DFT results

## Co2PdGe2 [P4/mbm]
r2SCAN results
mean spins with what they induce (Co): 0.52 μB

## YZrCo2Zn [Imm2]
r2SCAN results
elastic constant (C44): 21.5 GPa
elastic constant (C55): 49.8 GPa
elastic constant (C66): 52.0 GPa

## LaPd2Au [R-3m]
r2SCAN results
interband ε2 (3 eV): 10
interband ε2 (5 eV): 6.3

## Cu3Pd3Se8 [R-3m]
r2SCAN results
reflectance (450 nm): 55 %
reflectance (550 nm): 58 %
reflectance (633 nm): 56 %
reflectance (650 nm): 55 %

## Rh6B2P [C2/m]
r2SCAN results
formation energy: -0.42 eV/atom

## SnO(SO4) [C2/c]
GW (G0W0 from r2SCAN) results
computed least direct gap: 6.07 eV
quasiparticle weight at valence top: 0.77
quasiparticle weight at conduction bottom: 0.84
computed band gap with spin-orbit coupling: 6.05 eV
computed least direct gap with spin-orbit coupling: 6.08 eV

## Tl2SrSnCl6 [R3]
HSE06 results
computed least direct gap: 4.00 eV
computed band gap with spin-orbit coupling: 3.86 eV
computed least direct gap with spin-orbit coupling: 3.86 eV

## Ba2B2O5 (barium pyroborate) [P2_1/c]
r2SCAN results
shear modulus: 21.4 GPa
Young's modulus: 57.9 GPa
Poisson ratio: 0.35
density: 4.38 g/cm³
hydrostatic bulk modulus: 61.0 GPa
universal anisotropy index: 1.3

## Li3SrMnN3 [R-3]
r2SCAN results
elastic constant (C15): -2.1 GPa

## ScGa6 [P4/nbm]
r2SCAN results
states at the Fermi level: 0.18 per eV per atom

## Sr3Ag2In3 [Cmcm]
r2SCAN results
width of hyperbolic range: 0.00 eV
mean interband ε2 from 800 to 2500 nm: 36

## YIn3Se6 [P2_1/m]
r2SCAN+rVV10 results
electron mass (at 18° from the normal to the ab plane): 0.16 m_e
electron mass (across that direction): 0.12 m_e

## La2Cu3Ga [Imm2]
r2SCAN results
unscreened plasma energy of free electrons: 3.27 eV
least unscreened plasma energy over polarisations: 2.95 eV
lowest plasmon: 11.66 eV
plasmonic quality −ε1/ε2 at 633 nm: 0.55
sunlight absorbed by an opaque piece: 36 %
daylight through a 10 nm film: 34 %

## Ag2S2O7 [P-1]
r2SCAN results
bulk modulus: 42 GPa

## Ta6Mo5Zn [Immm]
r2SCAN results
mean Bader basin volume (Ta): 15.7 Å³
mean Bader basin volume (Mo): 18.0 Å³
mean Bader basin volume (Zn): 14.8 Å³

## HoGa6 [P4/nbm]
r2SCAN results
plasma frequency: 4.62 eV
rms Fermi velocity: 10.3 ×10⁵ m/s
resistivity times mean free path: 25.7 ×10⁻¹⁶ Ω m²
lowest plasma frequency: 3.23 eV
highest plasma frequency: 5.18 eV
resistivity times mean free path along best axis: 21.3 ×10⁻¹⁶ Ω m²

## Ti4VNi3 [P4/mmm]
r2SCAN results
mean Bader charge (Ti): 1.16 e
mean Bader charge (V): -0.57 e
mean Bader charge (Ni): -1.35 e

## MgTa4Rh5 [P4/mmm]
r2SCAN results
volume: 15.5 Å³/atom

## Ba3CaSn2O9 [P-3m1]
r2SCAN results
plasma frequency: 1.49 eV
rms Fermi velocity: 1.74 ×10⁵ m/s
resistivity times mean free path: 40.5 ×10⁻¹⁶ Ω m²
lowest plasma frequency: 0.72 eV
highest plasma frequency: 1.75 eV
resistivity times mean free path along best axis: 29.6 ×10⁻¹⁶ Ω m²

## C12H8MnN6O5 [P-1]
r2SCAN+rVV10 results
elastic constant (C45): -0.2 GPa
elastic constant (C46): 1.4 GPa
elastic constant (C56): 4.7 GPa

## FrScF4 [Cmcm]
HSE06 results
computed band gap: 8.24 eV

## Na2Au2SeS [Amm2]
r2SCAN results
electrons per atom (filled shells, Au 5d): 9.6
band centre from the valence band top (filled shells, Au 5d): -3.35 eV
electrons per atom (filled shells, Se 4p): 4.9
band centre from the valence band top (filled shells, Se 4p): -2.53 eV
electrons per atom (filled shells, S 3p): 4.9
band centre from the valence band top (filled shells, S 3p): -2.79 eV

## La2Co2Al2C [C2/m]
r2SCAN results
nearest neighbours (Co–C): 1.76 Å
nearest neighbours (Co–Al): 2.40 Å
nearest neighbours (La–C): 2.77 Å

## Ni2PtCu [I4/mmm]
r2SCAN+SOC results
magnetic anisotropy constant: -7.40 MJ/m³
magnetic anisotropy energy: -1.1 meV per magnetic atom
spin magnetisation: 0.42 T

## CsKAuH3 [P6_3/mmc]
r2SCAN results
electron effective mass: 0.70 m_e

## Ca3PCl3 [Pm-3m]
r2SCAN+rVV10 results
distance to the next valence band: 0.00 eV

## CaPdAuGe [P4/nmm]
r2SCAN results
plasma frequency: 4.58 eV
rms Fermi velocity: 6.11 ×10⁵ m/s
resistivity times mean free path: 15.1 ×10⁻¹⁶ Ω m²
lowest plasma frequency: 4.26 eV
highest plasma frequency: 5.16 eV
resistivity times mean free path along best axis: 13.7 ×10⁻¹⁶ Ω m²

## YGaSi [Imma]
r2SCAN results
mean Bader basin volume (Y): 16.2 Å³
mean Bader basin volume (Ga): 21.0 Å³
mean Bader basin volume (Si): 21.9 Å³

## Ba2ZnInN [P2_1/m]
r2SCAN+rVV10 results
interband ε2 (0.5 eV): 23
interband ε2 (0.75 eV): 23
interband ε2 (1 eV): 13
interband ε2 (1.25 eV): 9.7
interband ε2 (1.5 eV): 6.3
interband ε2 (2 eV): 8.3

## Tl3Cu2MgF9 [P4/mmm]
HSE06 results
computed least direct gap: 2.12 eV

## Sc3Co2Ge4 [C2/m]
r2SCAN results
mean Bader charge (Sc): 1.54 e
mean Bader charge (Co): -0.44 e
mean Bader charge (Ge): -0.93 e

## K2NaAlP2 [Ibam]
r2SCAN+SOC results
r2SCAN gap with the coupling: 2.18 eV